* Sr2PtCoSi2 [P-4m2], ε_biax = -1.6% in the (001) plane: SCAN density of states N(E) averaged over approximately E_F ± 0.2 eV 0.332 states/eV per atom
* K2RuF6 [P-3m1]: r²SCAN reflectance (589 nm) 6.314 %, RI at 589 nm 1.671, 589 nm extinction coefficient 0.001, RI at 193 nm 2.056, 193 nm extinction coefficient 0.117
* YbPdAs [P-62m]: r²SCAN (remark: 4f levels left out) calculated E_g 0.0 eV
* AlCo3Ag [R3m]: GGA-PBEsol E_form 0.1 eV atom⁻¹
* BaSrHgGe [P4_2/mmc]: GGA-PBEsol density of states N(E) averaged over approximately E_F ± 0.4 eV 0.533 states/eV per atom, configurational energy (F-43m ordering taken as zero) 61.07 meV atom⁻¹
* BaPtCdGa2 [I-4m2]: HSE calculated E_g 0.0 eV
* LiAlSiGeO6 [P2]: evGW0@r2SCAN calculated minimum direct band gap 8.120 eV
* Nb5Mo4 [P-3m1]: GGA-PBEsol V/N 16 Å³ per atom